Simulation summary

## Ca4LaBiTa2O12 (P1, No. 1), (100) surface plane
DFT-r2SCAN results
surface energy: 1.17 J/m²

## ZnGaGeN3 (P21, No. 4)
Boltzmann equation in r²SCAN results
ratio of the best direction's lattice thermal conductivity to the worst's at 300 K by the Boltzmann equation in r2SCAN: 1.23
lattice thermal conductivity in its worst direction at 300 K by the Boltzmann equation in r2SCAN: 64.21 W/(m K)
mean width of the phonons, as a share of their frequency, at 300 K by the Boltzmann equation in r2SCAN: 0.50 %
mean lattice thermal conductivity in r2SCAN at 300 K: 70.9 W/(m K)

## Mo2AsTe4 (P-3m1, No. 164), temperature: 300
Boltzmann equation in the hybrid HSE06+D3 results
remark: relaxed again to a volume 11% smaller than its try's
mean width of the phonons, as a share of their frequency, at 300 K by the Boltzmann equation in HSE06: 0.34 %
share of the lattice thermal conductivity that is tunnelling between modes at 300 K by the Boltzmann equation in HSE06: 0.46 %

## Nb2MoPb5Te2 (P4/mmm, No. 123), spin-orbit: if heavy
Eliashberg theory (on r²SCAN's linear response, with PBEsol's spin-orbit correction) results
coherence length without defects in r2SCAN, with any correction for spin-orbit coupling: 41 nm
spread of the superconducting gap over the Fermi surface in r2SCAN, with any correction for spin-orbit coupling: 94 %
product of λ and the phonons' mean square energy in r2SCAN, with any correction for spin-orbit coupling: 113 meV²
thermodynamic critical field at 0 K: 76 mT